Calculated properties

* the gas-phase reaction AlH2(iPr-amd) → AlH(CH3CH(CH3)NC(CH2)NCH(CH3)CH3) + H2, iPr-amd: N,N'-diisopropylacetamidinate: r2SCAN+rVV10//PBE0-D3(BJ) (remark: not checked against measurements) 298 K enthalpy of reaction 160.3 kJ/mol
* adsorbed CH3CH on Ir(111): rev-vdW-DF2 (remark: this method missed its lab check) formation energy with CH4(g) and H2(g) as reference states 1.12 eV
* an isolated pair of neutral Rb and Bi atoms, lowest electronic state found, spin-unrestricted: scalar-relativistic PBE0 (remark: unlike r2SCAN's) N_α − N_β at R = 2.4 Å 0.00
* ZrPtAl (space group P-62m), r2SCAN structure: r2SCAN+SOC product of bulk resistivity and electron mean free path for current along a, with constant mean free path 33.5 ×10⁻¹⁶ Ω m², resistivity–mean free path product for transport along c, constant-λ approximation 9.99 ×10⁻¹⁶ Ω m², ρλ product (constant mean free path, from the direction-averaged conductivity) 18.8 ×10⁻¹⁶ Ω m²
* decomposition Al(CH3)2F* → Al(CH3)2* + F* over Al-terminated γ-TiAl(110): rev-vdW-DF2 aluminum-fluorine distance in the activated complex (bond being broken) 3.66 Å, magnitude of the imaginary vibrational wavenumber at the saddle point, slab kept rigid 60 1/cm, q_Bader(ads) at the TS -1.38 e, ΔZPE‡ (forward) -0.01 eV
* oxidative addition MoCl4(g) + CH3OH(g) → MoH(CH3O)Cl4(g): ωB97X-D3(BJ) entropy change of the reaction at 298 K and 1 bar -167.9 J/(mol K), vibrational zero-point term in Δ_rH 0.9 kJ/mol
* sphalerite-structure Al0.67Sc0.33N:B (16.7 at.% of cations), zero pressure, one Al24Sc16B8N48 SQS: HSE06 on r2SCAN+rVV10 geometries (remark: this method missed its lab check) computed bandgap (counting any defect levels) 2.74 eV
* amorphous Ta2O5 with 4.7 OH per nm², reaction OH* + AcOH → OAc* + H2O (AcOH = acetic acid), 1.27 nm² cell, gas at 10 Pa: transition-state theory on ωB97M-V//r2SCAN+rVV10 (remark: r2SCAN+rVV10 missed its lab check on sticking probabilities; an approximate top, which may be no true saddle; an upper limit; one patch of a glass that a learned potential made; the slab has a lower form; with estimated vibrations) log10 of the site-normalised net rate (s⁻¹) at 150 °C, parallel reactions not considered 3.3, log10 of the site-normalised net rate (s⁻¹) at 250 °C, parallel reactions not considered 4.5, log10 of the site-normalised net rate (s⁻¹) at 350 °C, parallel reactions not considered 4.4, log10 of the site-normalised net rate (s⁻¹) at 450 °C, parallel reactions not considered 4.4